First-principles data

Calculations on a Zn atom (bonded to 3 O; to 4 O without the defect; 2.51 Å from the defect) at interstitial H (charge -1; as a hydroxyl; nearest metals Ga at 2.4 Å, Zn at 2.5 Å, Ga at 2.8 Å, In at 2.8 Å and Zn at 3.0 Å) in amorphous In-Ga-Zn oxide (In:Ga:Zn = 1:4:1) with LAK on r2SCAN geometries (remark: such values missed their lab check; a learned potential made the glass; metals trap two of the electrons, and in HSE06 such forms are almost never as stable as charge +1) yield a quadrupole coupling C_Q of ⁶⁷Zn of 22.8 MHz.

With LAK on r2SCAN geometries, we obtain for a Zn atom (bonded to 4 O at 1.91 to 2.01 Å) (the higher in coupling of 2 such) in amorphous In-Zn oxide (In:Zn = 1:5) (defect-free, quenched sample 3) (remark: such values missed their lab check; a learned potential made the glass) a quadrupole coupling C_Q of ⁶⁷Zn of 19.2 MHz.